crystal & symmetry & lab value & theory & result \\
\hline
Ta2Nb3C5 & R-3m & - & r²SCAN & volumetric mass density 10.38 g/cm³; ⟨d$_{NN}$⟩ 2.230 angstrom; a-axis lattice constant 3.164 angstrom; c-axis lattice parameter 38.79 angstrom; ⟨d⟩ from the C site to its 6 NNs 2.238 angstrom \\
Sn$_3$Ag$_{12}$Sb & Pmm2 & - & r²SCAN & volumetric mass density 9.695 g/cm³; ⟨d$_{NN}$⟩ 2.949 angstrom; a-axis lattice constant 6.050 angstrom; lattice parameter b 9.617 angstrom; c-axis lattice parameter 5.217 angstrom; ⟨d⟩ from the Ag site to its 12 NNs 2.992 angstrom \\
FeNaO$_2$ & C2/m & FeNaO2 (phase not stated): density = 4.05 g/cm³ & GGA-PBE & volumetric mass density 4.236 g/cm³; ⟨d$_{NN}$⟩ 2.128 angstrom; a-axis lattice constant 5.373 angstrom; lattice parameter b 3.013 angstrom; c-axis lattice parameter 5.667 angstrom; cell angle beta (conventional cell) 108.7 degrees \\
Cd$_4$Mg$_2$Se$_3$Te$_3$ & P3m1 & - & GGA-PBEsol & volumetric mass density 5.081 g/cm³; ⟨d$_{NN}$⟩ 2.659 angstrom; a-axis lattice constant 4.418 angstrom; c-axis lattice parameter 21.61 angstrom; ⟨d⟩ from the Cd site to its 4 NNs 2.716 angstrom \\